Computed values

Calculations on iodine-doped 2H-MoTe2 (P63/mmc) at a doping level of 2.6×10²⁰ atoms/cm³ (1% Te-site substitution) (bulk, neutral dopants in a periodic supercell, pristine r2SCAN+rVV10 lattice constants, 3m site symmetry) with r²SCAN+rVV10 (remark: not checked against measurements) yield a mean nearest-neighbor distance of I of 2.755 Å, a displacement of I from the lattice site of 0.05 Å and a mean nearest-neighbor distance of the replaced atom in the undoped host of 2.722 Å. With r²SCAN+rVV10, we obtain for iodine-doped 2H-MoTe2 (P63/mmc) at a doping level of 5.4×10²⁰ atoms/cm³ (2.08% Te-site substitution) (bulk, neutral dopants in a periodic supercell, pristine r2SCAN+rVV10 lattice constants, 3m site symmetry) (remark: not checked against measurements) a mean nearest-neighbor distance of I of 2.763 Å, a displacement of I from the lattice site of 0.04 Å and a mean nearest-neighbor distance of the replaced atom in the undoped host of 2.722 Å.